hexagonal Pd2As by r²SCAN -> crystallographic density Dx 10.19 g/cm3, energy relative to the most stable decomposition products 14 meV atom⁻¹, cohesive energy (E_coh) 4.05 eV per atom, Fermi-level density of states 0.54 per eV per atom [experimental value: density 10.44 g/cm³ (β, Fe2P type (C22), X-ray density)]
BaIr2B2 (I4/mmm) by GGA-PBE -> crystallographic density Dx 10.07 g/cm3, energy relative to the most stable decomposition products -38 meV atom⁻¹, cohesive energy (E_coh) 6.32 eV per atom, Fermi-level density of states 0.25 per eV per atom
osmium diantimonide (Pnnm, No. 58) by r2SCAN+rVV10 -> crystallographic density Dx 11.19 g/cm3, energy relative to the most stable decomposition products -64 meV atom⁻¹, cohesive energy (E_coh) 4.79 eV per atom [experimental value: density 11.45 g/cm³ (loellingite)]
Ac2BiTe (R-3m, No. 166) by r²SCAN -> crystallographic density Dx 8.32 g/cm3, energy relative to the most stable decomposition products -3 meV atom⁻¹, cohesive energy (E_coh) 4.46 eV per atom, Fermi-level density of states 0.42 per eV per atom
YScPd2 (Fm-3m, No. 225) by GGA-PBE -> crystallographic density Dx 7.18 g/cm3, energy relative to the most stable decomposition products 42 meV atom⁻¹, cohesive energy (E_coh) 4.79 eV per atom, Fermi-level density of states 0.66 per eV per atom
Ti3Nb2Ge3 (P63/mcm) by r²SCAN -> crystallographic density Dx 6.78 g/cm3, energy relative to the most stable decomposition products 31 meV atom⁻¹, cohesive energy (E_coh) 5.46 eV per atom, Fermi-level density of states 0.65 per eV per atom
Ca2Pd3Ge (R-3m, No. 166) by r2SCAN+rVV10 -> crystallographic density Dx 7.09 g/cm3, energy relative to the most stable decomposition products -24 meV atom⁻¹, cohesive energy (E_coh) 4.44 eV per atom, Fermi-level density of states 0.26 per eV per atom
indium(III) hydroxide (R3c, No. 161) by r²SCAN -> crystallographic density Dx 4.24 g/cm3, energy relative to the most stable decomposition products 43 meV atom⁻¹, cohesive energy (E_coh) 3.89 eV per atom [experimental value: In(OH)3 (Im-3): density 4.33 g/cm³]
Ba2LaScO5 (Ima2, No. 46) by r²SCAN -> crystallographic density Dx 5.72 g/cm3, cohesive energy (E_coh) 6.25 eV per atom
PdPb2 (I4/mcm) by r2SCAN+rVV10 -> crystallographic density Dx 12.45 g/cm3, energy relative to the most stable decomposition products -11 meV atom⁻¹, cohesive energy (E_coh) 3.78 eV per atom, Fermi-level density of states 0.49 per eV per atom
Li3Ba4RhP2 (R3m, No. 160) by r²SCAN -> crystallographic density Dx 4.08 g/cm3, energy relative to the most stable decomposition products 47 meV atom⁻¹, cohesive energy (E_coh) 3.20 eV per atom, Fermi-level density of states 0.20 per eV per atom
KNa5O3 (P4/nmm, No. 129) by r²SCAN -> crystallographic density Dx 2.55 g/cm3, energy relative to the most stable decomposition products 3 meV atom⁻¹, cohesive energy (E_coh) 2.96 eV per atom
α-lead tetrafluorostannate by r²SCAN -> crystallographic density Dx 6.84 g/cm3, energy relative to the most stable decomposition products 4 meV atom⁻¹, cohesive energy (E_coh) 4.09 eV per atom [experimental value: density 6.57 g/cm³ (tetragonal, X-ray density)]
Ag3RhCl6 (P-31c, No. 163) by r²SCAN -> crystallographic density Dx 4.74 g/cm3, energy relative to the most stable decomposition products 4 meV atom⁻¹, cohesive energy (E_coh) 2.92 eV per atom
Li4Re4O7SeF16 (Pm, No. 6) by r2SCAN+rVV10 -> crystallographic density Dx 5.15 g/cm3, energy relative to the most stable decomposition products 28 meV atom⁻¹, cohesive energy (E_coh) 4.67 eV per atom
AcPtSn (P6_3/mmc, No. 194) by r2SCAN+rVV10 -> crystallographic density Dx 10.93 g/cm3, energy relative to the most stable decomposition products 47 meV atom⁻¹, cohesive energy (E_coh) 5.52 eV per atom, Fermi-level density of states 0.80 per eV per atom